Calculations on a pair made of a Ca-for-Al substitution and a Ga-for-Al substitution in AlN (aluminum nitride) (charge +1, spin 1, about C1 symmetry, nucleus: Al with 4 N at 1.86 to 1.91 Å, 5.27 Å from the atom with the most spin) with DD-PBE0 on HSE06 geometries (remark: the isotropic part lacks core polarization) yield an isotropic component of the aluminum-27 hyperfine interaction of -12.6 MHz and a b(²⁷Al) = (A<sub>∥</sub> − A<sub>iso</sub>)/2 of 0.49 MHz.